First-principles data

α-cristobalite SiO2(101) with 4.9 single silanols per nm², surface O atom (bonded to Si, and to Fe of the adsorbate; 0.3 Å below the adsorbate-free surface's top heavy atom) beside the adsorbed product of the step O-Fe(C5H5)* + HCOOH → O-Fe(O2CH)* + CpH (earlier: FeCp2 binds at O-H and loses Cp as CpH), coverage 0.61 per nm²
functional: PBEsol ΔSCF on r2SCAN+rVV10 geometries
remark: its lab check passed, but had no case like this; the product may have lower forms; less sure, as electrons probably drifted into a level that the hole pulls down
O 1s BE (vs. E_vac of the adsorbate-free surface, one-point calibration to experiment): 536.58 eV
O 1s BE shift from the substrate signal: -1.37 eV

bare (110)-oriented copper surface, O atom (in OH; bonded to H, and to 2 Cu of the surface) of the adsorbed product of the step H2O → OH* + H* (H2O dissociates at a bond to H), coverage = 0.93/nm2
functional: RPBE ΔSCF on r2SCAN+rVV10 geometries
remark: the product may have lower forms
BE(O 1s) relative to the Fermi edge with single-line experimental calibration: 530.51 eV

fluorinated m-HfO₂(-111) at a coverage of 18.3 F atoms nm⁻², O atom (bonded to C, and to Hf of the surface) of intact adsorbed W(CO)6, coverage = 0.76/nm2
functional: r2SCAN ΔSCF on r2SCAN+rVV10 geometries
remark: its lab check passed, but had no case like this; the surface is metastable, as it has a lower form; a bond of the surface opens
O 1s BE (vs. E_vac of the adsorbate-free surface, one-point calibration to experiment): 539.70 eV
O 1s BE shift from the substrate signal: 1.86 eV
initial-state component of the O 1s binding energy shift with respect to the substrate line: 1.49 eV
core-hole screening contribution to the O 1s BE shift relative to the substrate signal: 0.37 eV

hydroxylated wurtzite ZnO(0001), with 5.6 bridging OH per nm², O atom (in ClHOSn; bonded to H and Sn, and to Zn of the surface; donating an H bond to O) of the adsorbed product of the step O-SnCl3* + H2O → O-SnCl2(OH)* + HCl (earlier: SnCl4 binds at O-H and loses Cl as HCl), coverage 0.92 per nm²
functional: HSE06 ΔSCF on r2SCAN+rVV10 geometries
remark: its lab check passed, but had no case like this; the slab has an unscreened polarization field; the slab's own field lowers the top's lines by roughly 0.2 eV against the substrate's; the product may have lower forms
O 1s BE (vs. E_vac of the adsorbate-free surface, one-point calibration to experiment): 534.39 eV
O 1s BE shift from the substrate signal: 1.28 eV

hydroxylated α-Al₂O₃ (0001) facet with bridge-bonded OH at a surface concentration of 15.3/nm², O atom (in a molecule with no bond to the surface; bonded to C; one of 3 alike) of intact adsorbed tricarbonyl(2,3-dimethylbutadiene)ruthenium, coverage = 0.73/nm2
functional: r2SCAN ΔSCF on r2SCAN+rVV10 geometries
remark: its lab check passed, but had no case like this
O 1s BE (vs. E_vac of the adsorbate-free surface, one-point calibration to experiment): 537.97 eV
O 1s BE shift from the substrate signal: 3.73 eV
initial-state component of the O 1s binding energy shift with respect to the substrate line: 3.62 eV
core-hole screening contribution to the O 1s BE shift relative to the substrate signal: 0.11 eV

pristine (101) facet of anatase TiO₂, O atom (bonded to C; one of 4 alike) of intact adsorbed W(CO)6, coverage = 0.86/nm2
functional: HSE06 ΔSCF on r2SCAN+rVV10 geometries
remark: its lab check passed, but had no case like this
O 1s BE (vs. E_vac of the adsorbate-free surface, one-point calibration to experiment): 539.50 eV
O 1s BE shift from the substrate signal: 3.85 eV